Computed values

With r²SCAN+rVV10, we obtain for Sb2I2F11 (C2) a states at the Fermi level per eV per atom of its element (Sb 5s) of 0.001, a states at the Fermi level per eV per atom of its element (Sb 5p) of 0.001, a states at the Fermi level per eV per atom of its element (I 5p) of 1.29 and a states at the Fermi level per eV per atom of its element (F 2p) of 0.006.

Calculations on FeNiRh (Imm2) with DFT-r2SCAN yield a reflectance (450 nm) of 61 %, a reflectance (550 nm) of 61 %, a reflectance (633 nm) of 63 % and a reflectance (650 nm) of 64 %.

With DFT-r2SCAN, we obtain for Ba2HfSnO6 (Fm-3m) an elastic constant (C11) of 309 GPa, an elastic constant (C12) of 94.6 GPa and an elastic constant (C44) of 101 GPa.

With r²SCAN+SOC, we obtain for Sc3Au3Sb4 (I-43d) a r2SCAN gap with the coupling of 0.58 eV.

With DFT-r2SCAN, we obtain for Hf4RhZn3 (P4/mmm) a field gradient Vzz (Rh) of -6.34 ×10²¹ V/m² and a field gradient's asymmetry (Rh) of 0.00.

With DFT-r2SCAN, we obtain for Co2Ni6Ir (C2/m) a volume of 11.1 Å³/atom.

Calculations on Cu2HgGeTe2Se2 (C2) with r²SCAN+rVV10 yield a wavelength (dip in reflectance) of 460 nm and a reflectance (dip in reflectance) of 31 %.

With DFT-r2SCAN, we obtain for La2Ni3AlSn4 (P-4m2) a mean Bader basin volume (La) of 22.8 Å³, a mean Bader basin volume (Ni) of 17.1 Å³, a mean Bader basin volume (Al) of 12.0 Å³ and a mean Bader basin volume (Sn) of 25.3 Å³.